DFT results

bare Co(0001) substrate, ordered monolayer of the phosphonic acid C2H7O3P (R-PO(OH)2 → RPO3H* + ½ H2, R = ethyl), molecular coverage 3.17 nm⁻², 1 per periodic cell by optB88-vdW on rev-vdW-DF2 geometries (remark: not checked against measurements; uncertain by about 0.2 μB) -> change in slab spin moment due to the molecular overlayer (ferromagnetic state) 0.0 μB per molecule